Calculated properties

At the PET-MAD-S 1.6 (machine-learned potential) level, TaRhP (space group Pnma) shows an energy of formation of -0.86 eV/atom.
At the r2SCAN+D4 level, a two-dimensional crystal of dibismuth tritelluride (space group R3m) (3 ML) shows a mean electron mass of 0.10 m_e.
According to DFT (PBEsol), a neutral Bi-on-Cu antisite in Y2CuGeBi (space group P63/mmc) (30-atom cell) has a density of states within about 0.4 eV of the Fermi level of 0.322 states/eV per atom.
According to vdW-DF2, a neutral B interstitial in Ta3Cr (space group P4/mmm) (32-atom cell) has a density of states within about 0.4 eV of the Fermi level of 1.051 states/eV per atom.
At the PET-MAD-S 1.6 (machine-learned potential) level, a neutral gold-on-palladium antisite (next to 2 Au and 6 Sn) in Pd2AuAgSn4 (space group P2/m) (32-atom cell, μ_i = μ_i(pure element)) shows a defect formation energy of 0.80 eV.
According to r2SCAN+D3(BJ)-ATM, Y5Te (space group P4/mmm) has a density of states within about 0.4 eV of the Fermi level of 1.282 states/eV per atom.
According to hybrid DFT (HSE06), a neutral Sn-on-Cd antisite in Na2CdSnO4 (space group P2/m) (32-atom cell) has a theoretical widest gap near the Fermi level of 2.220 eV and a theoretical gap between filled and empty levels of 0.000 eV.
At the DFT (r2SCAN) level, W substituting for In in φ-AgIn2 (space group I4/mcm) (1 in 16) shows a density of states within about 0.4 eV of the Fermi level of 0.445 states/eV per atom.
At the SevenNet-l3i5 (machine-learned potential) level, Li18Th9As16Se2 (space group C2/m) (mid pair) shows an interaction energy of the pair (negative for attraction) of 0.136 eV.
According to PET-OMat-S (machine-learned potential), Au12Ge (space group Im-3) has a shear modulus (Hill average) of 15.07 GPa, a Young's modulus (Hill average) of 43.43 GPa, an elastic constant C11 of 162.9 GPa, an elastic constant C12 of 100.8 GPa, an elastic constant C44 of 8.87 GPa and a Poisson's ratio (Hill average) of 0.440.
At the DFT (PBEsol) level, Sn2SiGeN4 (space group Cm) shows a hole mass (harmonic mean over directions) of 0.619 m_e, a shear modulus (Hill average) of 86.97 GPa, a Young's modulus (Hill average) of 211.4 GPa, a highest zone-centre vibration of the computed cell of 859.5 cm⁻¹, an energy of mixing from SnGeN2 and SnSiN2 in the Ima2 structure of 1.852 meV/atom and a Poisson's ratio (Hill average) of 0.216.
According to DFT (PBEsol), the (11-20) surface of MnPtGe (space group P-6m2) (8.5 Å thick layer) has a mean distance to the nearest neighbour of 2.521 Å, a distance between the film's outermost nuclei of 6.846 Å and a shortest distance between two atoms of 2.442 Å.